| Formula | Space group | Case | Theory | Remark | Result |
|---|---|---|---|---|---|
| InAl2P2As(010) surface | Cm | 10.0 Å thick film | hybrid DFT (HSE06) | - | surface energy 0.81 J m-2 |
| Zr2Ni2GeSb(110) surface | I-42d | 4.2 Å thick film | DFT (r2SCAN) | - | calculated band-gap energy 0.00 eV |
| Pt2Ni4Al5Ga | I4mm | long dopant–dopant distance | DFT (PBEsol) | - | DOS within ~0.4 eV of EF 0.409 states/eV per atom; energy of the pair relative to the two isolated defects 0.175 eV |
| WPt3Cu2(101) surface | P4/mmm | 5.4 Å thick film | DFT (PBEsol) | - | calculated band-gap energy 0.00 eV |
| CuSbF6 | Fm-3m | substitutional Nb impurity at the Sb site, substituted fraction x = 1/4 | DFT (r2SCAN) | doubtful: the cells may differ in a second way, such as a distortion that only some of them made, so their differences needn't come from the stated change | DOS within ~0.4 eV of EF 0.276 states/eV per atom |
| TaSnS2Se2 | P-1 | - | HSE06+D3(BJ) | - | cell volume per atom 22.1 Å3/atom |
| brownmillerite Ca2Al2O5 | - | substitutional Se impurity at the O site (site 3 of 3), substituted fraction x = 1/20 | GW (G0W0 from r2SCAN) | - | calculated maximum gap around the Fermi energy 5.700 eV; calculated HOMO-LUMO energy gap ΔEHL 5.700 eV |
| Fe2Pd3Pt3 | Fmmm | - | PBEsol+SOC | not the ground state | net magnetization 1.05 Bohr magnetons per atom |